DFT results

AgCu2 (I4/mmm) was studied in CHGNet 0.3.0 (machine-learned potential) (remark: doubtful: it relaxed to a cell whose proportions differ from the given one's by over 8%), where its volume equals 14 Å³ per atom.

Ba5Sb4 (Cmce) was studied in MS-PBEl, where its volume equals 42 Å³ per atom.

Sc6TeS12 (R-3) was studied in PBEsol, where its volume equals 20 Å³ per atom.

Mg3Zn5S8 (P3m1) was studied in PBEsol, where its volume equals 20 Å³ per atom.

Bi2SbAsSe2Te4 (Pm) was studied in r2SCAN+D3(BJ), where its volume equals 31 Å³ per atom.

NaHgInBr6 (P312) was studied in PBEsol, where its volume equals 31 Å³ per atom.

CsK2Br3 (Immm) (under 2 GPa) was studied in LAK, where its volume equals 36 Å³ per atom.

Within HSE06, AgAuSn8 (C222) (-1% biaxial strain in the (100) plane) is found to have a volume of 25 Å³ per atom.

AlBN2 (R3m) (under 4.5 GPa) was studied in LDA, where its volume equals 8 Å³ per atom.

InAl2P2Sb (Cm) was studied in r2SCAN, where its volume equals 25 Å³ per atom.

Within PBEsol, AlMoPt6 (P4/mmm) is found to have a volume of 15 Å³ per atom.

Within MACE-MPA-0 (machine-learned potential), Ir2In2Al (C2/m) is found to have a volume of 18 Å³ per atom.

MgRhCu2 (I4/mmm) was studied in TPSS, where its volume equals 13 Å³ per atom.

Within PET-OMAD-S (machine-learned potential), NaAg3TiSe4 (P-43m) is found to have a volume of 26 Å³ per atom.

Ga4N3As (P3m1) (-1.5% strain applied along the [1-100] axis) was studied in r2SCAN, where its volume equals 14 Å³ per atom.

Within r2SCAN, Ti3WNi2 (P4/mmm) is found to have a volume of 14 Å³ per atom.